1. Nb2RhAu2(001) surface (Immm, orthorhombic), 14.3 Å film: HISS+SOC density of states within about 0.2 eV of the Fermi level 0.620 states/eV per atom
2. ordered Sn2HgS1.5Te1.5 (Pm, monoclinic): HSE06 mean distance from S to its 4 nearest neighbours 2.780 Å
3. Y3Rh3In2 (P6_3/mcm, hexagonal), Ag_In, 1 in 8: r2SCAN+D3(BJ) density of states within about 0.4 eV of the Fermi level 0.612 states/eV per atom
4. BaCuZn2 (R-3m, rhombohedral): r2SCAN lattice constant a 4.297 Å, lattice constant c 17.58 Å
5. Y2IrIn (P4/mmm), (110) surface, 7.3 Å film: HSE06 (remark: doubtful: it includes the strain energy of another functional's geometry) surface energy 1.11 J/m2
6. FrTl3I4 (Cmmm, orthorhombic), Tl_I⁰ (next to 1 Fr and 5 Tl), 32-atom cell: BEEF-vdW (remark: doubtful: differences from other cells or methods may come from unequal k-meshes, smearings or other settings) largest spin moment on one atom 0.261 μB
7. ScV2Ga4(101) surface (I4/mmm, tetragonal), 12.0 Å film: HSE06 work function 4.68 eV
8. CsCl-type LuCd (Pm-3m, cubic): PBEsol volume 23.5 Å³/atom
9. ordered Hg0.25Zn0.75Se(11-20) surface (P3m1, trigonal), 8.1 Å film: HSE06 computed band gap 2.40 eV
10. Ag2GeS2Te(100) surface (Imm2, orthorhombic), 4.1 Å film: SevenNet-0 (machine-learned potential) surface energy 0.16 J/m2
11. LiReO3 (R3c): r2SCAN+rVV10 density of states within about 0.2 eV of the Fermi level 0.459 states/eV per atom
12. Ca2Pt4GaSn3 (P-4m2, tetragonal), Ca_i⁰, 30-atom cell, from the pure elements: HSE06 (remark: doubtful: it includes the strain energy of another functional's geometry) formation energy 1.42 eV
13. Hf2Pt9Ga (P4/mmm, tetragonal), V_Hf⁰, 24-atom cell, from the pure elements: optB88-vdW (remark: doubtful: it includes the strain energy of another functional's geometry) formation energy 5.23 eV
14. In4Se3S2 (C2/m, monoclinic), Sb_Se (5-fold site), 11.1% Sb: HSE06 density of states within about 0.4 eV of the Fermi level 0.197 states/eV per atom
15. Hf2ZrAl (P4/mmm, tetragonal): r2SCAN-L density of states within about 0.4 eV of the Fermi level 0.835 states/eV per atom
16. TiAl3-type Pd3In: HSE12s density of states within about 0.4 eV of the Fermi level 0.269 states/eV per atom